First-principles data

We ran DD-r2SCAN on a nearest-neighbor V_N–P_Si pair in β-trisilicon tetranitride in P6₃/m (on the N site with 3 Si neighbours at a mean 1.74 Å, net spin 1 μB at charge +1 and 0 μB at charge 0) (remark: one charge is never the lowest (negative U); such values missed their lab check) and found that its emission FWHM at 0 K for electron capture in charge state +1 is 0.61 eV and its FWHM at 0 K of the luminescence from hole capture by a centre of charge 0 is 0.56 eV.
We ran r2SCAN on F on O's site in amorphous InGaZnO4 (cooled at 270 K/ps) (at an O site originally bonded to Zn at 1.87 Å, Zn at 1.98 Å, In at 2.08 Å, In at 2.22 Å) (remark: a learned potential made the glass; not checked against measurements; one site in one model) and found that its Fermi level, counted upwards from the conduction band minimum, at which the ion takes two electrons and parts into a neutral O vacancy and a distant ion (charge +1) is 0.88 eV.
We ran HSE06 on r2SCAN geometries on interstitial Cu at the Ga core of the 30° Shockley partial in GaP in F-43m (Burgers vector 1/6⟨112⟩, line along ⟨110⟩, glide plane (111), core structure: glide set, with its core atoms paired along the line, one defect per 15.4 Å of line) (remark: the same calculation in r2SCAN missed its lab check in Si; includes the potential of a charged line, which depends on the cell) and found that its segregation energy to the dislocation with EF at VBM + 0.71 eV, sign chosen so that positive means attraction is 0.76 eV and its segregation energy to the dislocation with EF at VBM + 1.96 eV, sign chosen so that positive means attraction is 1.15 eV.
When perovskite SrHfO₃ with 1 In substituting for Hf and 1 H interstitial per 8 formula units (lowest arrangement found, stress-free, space group P1, pseudocubic axes a ≤ b ≤ c) is calculated with PBEsol (remark: the same calculation in PBEsol on the r2SCAN+rVV10 structure missed its lab check), the ε∞ along a is 4.39, the ε∞ (E ∥ b) is 4.38 and the optical permittivity ε∞ along c is 4.33.
When an ordered monolayer of the phosphonic acid C11H26NO3P (R-PO(OH)2 → RPO3H* + ½ H2, R = 11-aminoundecyl) on bare (111)-oriented platinum surface (5 molecules per nm², 1 per cell) is calculated with BEEF-vdW on rev-vdW-DF2 geometries (remark: this kind of calculation missed its lab check; such changes were mostly too negative; includes a rearrangement of the surface), the Φ_coated − Φ_uncoated is -3.00 eV.
When Ge on Y's site next to a vacancy of O in cubic Y2O3 in Ia-3 (charge 0, spin 1/2, on the Y site with 6 O at a mean 2.28 Å, about C1 symmetry, nucleus: Y with 5 O at 2.16 to 2.35 Å, 3.68 Å from the atom with the most spin) is calculated with HSE06 (remark: this charge is never the stable one), the Voronoi atomic spin population ρ is 0.058 electrons, the integrated s spin density inside the atomic PAW sphere is 0.002 electrons, the p-orbital spin population in the atom's PAW sphere is 0.013 electrons, the integrated d spin density inside the atomic PAW sphere is 0.015 electrons and the f-electron spin density integrated over the atomic PAW sphere is 0.001 electrons.
We ran optB88-vdW//rev-vdW-DF2 on HI on Ru(0001) with 1.9 chd nm⁻² preadsorbed (1.59 nm² cell, chd: 1,3-cyclohexadiene) (remark: the same calculation in rev-vdW-DF2 missed its lab check on clean surfaces; an adsorbed state may be short-lived; the clean surface's cell may differ in width) and found that its change in adsorbate binding energy from the clean surface (positive = weakened, negative = strengthened) is 0.10 eV.
When Ta_Ge in germanium (Ge) (charge +1, Ta relaxed off the site, like an interstitial beside a vacancy, no free-carrier scattering) is calculated with HSE06 (partly with r2SCAN force constants) + T-matrix and Boltzmann transport (remark: the same calculation in r2SCAN missed its lab check on dopants that give free carriers; rough, as it's largely extrapolated to long waves; from a small supercell, whose images affect the defect strongly), the κph (T = 300 K, n_def = 1 × 10²¹ cm⁻³) is 11.4 W/mK.
We ran r2SCAN on a nearest-neighbor P_N–As_N pair in gallium mononitride (GaN) (charge +1, C1 symmetry) and found that its ⟨d(P–Ga)⟩ over 4 Ga neighbors of the defect P is 2.227 angstrom and its net μ_spin is 1 μB.
When a nearest-neighbor V_B–Be_B pair in cubic boron nitride (in its lowest form at each charge) is calculated with r2SCAN (remark: the pair may not be bound; not checked against measurements), the relaxation volume in charge state -2 with the Fermi level at the valence band maximum is 4.8 Å³, the trace of the relaxation volume tensor for q = -2, EF at the CBM is 3.7 Å³, the minimum dE_f/dε over defect orientations for biaxial tensile strain in the (001) plane, q = -2, EF at the VBM is -225 meV/%, the max. slope of formation energy vs. (001) biaxial tensile strain across orientational variants of the defect, q = -2, EF = VBM is -119 meV/%, the strain derivative of the defect formation energy for uniaxial stress along [110] (tensile strain positive), charge state -2, EF at the VBM, minimum over defect orientations is -147 meV/% and the maximum strain derivative of the defect formation energy over orientations, uniaxial tension along [110], charge state -2, Fermi level at the VBM is -48 meV/%.
We ran rev-vdW-DF2 on solid C3H12BN (SMILES [BH3-][NH2+]CCC) (molecular crystal, space group P21/c, 4 formula units per primitive cell) (remark: this method missed its lab check on differences between like compounds) and found that its zero-point energy difference (gas − solid) is -4.1 kJ mol⁻¹.
We ran RPBE ΔSCF on r2SCAN+rVV10 geometries on an N atom (bonded to 2 H and C) of intact adsorbed aniline on bare (111)-oriented palladium surface (coverage 0.95 per nm²) (remark: its lab check passed, but had no case like this) and found that its N 1s BE (vs. EF, one-point calibration to experiment) is 399.08 eV.
When a nearest-neighbor V_Si–V_Ge pair in zincblende Si₀.₅Ge₀.₅ (an ordered alloy, charge +1, spin 1/2, about Cs symmetry, nucleus: Si with 4 Ge at 2.40 Å, 11.8 Å from the atom with the most spin) is calculated with HSE06 (remark: rough, as it's sensitive to the k-mesh; the isotropic part lacks core polarization), the ²⁹Si isotropic hyperfine coupling constant is -9.82 MHz and the axial component b of the ²⁹Si hyperfine tensor (A∥ = a + 2b) is -0.78 MHz.
When Ta(CH₃)₃(NH₂)Cl₂(ads) → Ta(CH₃)₂(NH₂)Cl₂(ads) + CH₃(ads) on ε-TaN(10-11) (N termination) is calculated with RPBE//rev-vdW-DF2 (remark: this method puts whole depositions too far uphill; a bond is so stretched that an adsorbate may be little more than its pieces; a pose with a barely broken bond is lower), the reaction energy with each species adsorbed separately is -1.96 eV.
We ran HSE06 on r2SCAN geometries on an O atom (bonded to 3 In; 2.44 Å from the defect) at an O vacancy holding one H (charge -1; as H on metal; the missing O was bonded to 2 In and 2 Zn; nearest metals Zn at 1.8 Å, In at 1.8 Å, Zn at 2.3 Å, In at 2.3 Å and Zn at 3.3 Å) in amorphous In-Zn oxide (In:Zn = 2:1) (remark: such values missed their lab check; a learned potential made the glass; the structure isn't a minimum in HSE06; it may ionize in a larger cell; metals trap two of the electrons, and in HSE06 such forms are almost never as stable as charge +1) and found that its NQCC C_Q for ¹⁷O is 4.36 MHz.
When the reaction SiH3CH3* → SiH2CH3* + H* on Si-terminated IrSi(011) (axes b < a < c) precovered with 4.4 PF3 per nm² (1.57 nm² cell) is calculated with harmonic transition-state theory on optB88-vdW//rev-vdW-DF2 (remark: the same calculation in rev-vdW-DF2 missed its lab check on clean surfaces' barriers; any barrier to entering the layer is left out), the log10 of the reactive uptake coefficient at 300 °C, excluding site blocking by the layer is -3.7.